{"formula": "gas-phase dissociative ionization e⁻ + Ru(CO)4(CNMe) → Ru(CO)3(CNMe) + CO⁺ + 2 e⁻", "case": "CNMe: methyl isocyanide", "xc": "ωB97M-V//ωB97X-D3(BJ)", "remark": "not checked against measurements", "thermochemical threshold energy at 0 K [eV]": 15.51}
{"formula": "the gas-phase dissociative ionization e⁻ + Ga(C5Me5) → Ga + C5Me5⁺ + 2 e⁻", "xc": "ωB97M-V//ωB97X-D3(BJ)", "remark": "not checked against measurements", "thermochemical threshold energy at 0 K [eV]": 10.18}
{"formula": "the gas-phase dissociative ionization e⁻ + Fe(CO)4(NH3) → Fe(CO)4 + NH3⁺ + 2 e⁻", "xc": "r²SCAN-D4//ωB97X-D3(BJ)", "remark": "not checked against measurements; the double hybrid and the other functionals disagree; a ground state's spin is unsure", "thermochemical threshold energy at 0 K [eV]": 11.07}
{"formula": "gas-phase ion-pair formation e⁻ + SiF3(NHtBu) → SiF2(NHtBu)⁺ + F⁻ + e⁻", "xc": "B2GP-PLYP-D3(BJ)//ωB97X-D3(BJ)", "remark": "not checked against measurements", "thermochemical threshold energy at 0 K [eV]": 10.59}
{"formula": "electron-impact ion-pair formation from gas-phase Al(O)H giving AlH⁺ and O⁻", "xc": "PBE0-D3(BJ)//ωB97X-D3(BJ)", "remark": "not checked against measurements", "thermochemical threshold energy at 0 K [eV]": 11.78}
{"formula": "gas-phase dissociative ionization e⁻ + InH2(NEtMe) → InH(NEtMe) + H⁺ + 2 e⁻", "xc": "PBE0-D3(BJ)//ωB97X-D3(BJ)", "remark": "not checked against measurements", "thermochemical threshold energy at 0 K [eV]": 16.54}
{"formula": "gas-phase dissociative ionization e⁻ + SiF2(OMe) → SiF2⁺ + OCH3 + 2 e⁻", "xc": "CCSD(T)//ωB97X-D3(BJ)", "remark": "not checked against measurements", "thermochemical threshold energy at 0 K [eV]": 13.65}
{"formula": "F⁻ production by DEA to gas-phase XeF2 with XeF as the neutral fragment", "xc": "PBE0-D3(BJ)//ωB97X-D3(BJ)", "remark": "not checked against measurements", "thermochemical threshold energy at 0 K [eV]": -1.03}
{"formula": "the gas-phase dissociative electron attachment e⁻ + AlMe(SH) → Al(SH)⁻ + CH3", "xc": "CCSD(T)//ωB97X-D3(BJ)", "remark": "not checked against measurements", "thermochemical threshold energy at 0 K [eV]": 1.35}
{"formula": "electron-attachment-induced fragmentation of vapor-phase IrH2F2 into IrH2F⁻ and neutral F", "xc": "PBE0-D3(BJ)//ωB97X-D3(BJ)", "remark": "not checked against measurements", "thermochemical threshold energy at 0 K [eV]": 1.88}
{"formula": "dissociative electron attachment to gas-phase Si(CF3) giving CF3⁻ and Si", "xc": "CCSD(T)//ωB97X-D3(BJ)", "remark": "not checked against measurements", "thermochemical threshold energy at 0 K [eV]": 1.06}
{"formula": "gas-phase dissociative ionization e⁻ + BMe2(PH3) → BMe(PH3)⁺ (rearranged) + CH3 + 2 e⁻", "xc": "PBE0-D3(BJ)//ωB97X-D3(BJ)", "remark": "not checked against measurements; a structure keeps a stray imaginary mode", "thermochemical threshold energy at 0 K [eV]": 9.74}
{"formula": "gas-phase dissociative ionization e⁻ + MoOCl(OiPr) → MoOCl⁺ + OiPr + 2 e⁻", "xc": "B2GP-PLYP-D3(BJ)//ωB97X-D3(BJ)", "remark": "not checked against measurements", "thermochemical threshold energy at 0 K [eV]": 12.57}
{"formula": "the gas-phase ion-pair formation e⁻ + BH2(AsH3) → BH(AsH3)⁺ (rearranged) + H⁻ + e⁻", "xc": "r²SCAN-D4//ωB97X-D3(BJ)", "remark": "not checked against measurements; the neutral has a lower form", "thermochemical threshold energy at 0 K [eV]": 9.98}
{"formula": "the gas-phase dissociative ionization e⁻ + Al(nPr)Cl2 → AlCl2⁺ + nPr + 2 e⁻", "xc": "CCSD(T)//ωB97X-D3(BJ)", "remark": "not checked against measurements", "thermochemical threshold energy at 0 K [eV]": 11.22}
{"formula": "gas-phase dissociative ionization e⁻ + SH(NEt2) → S(NEt2)⁺ + H + 2 e⁻", "xc": "CCSD(T)//ωB97X-D3(BJ)", "remark": "not checked against measurements", "thermochemical threshold energy at 0 K [eV]": 10.30}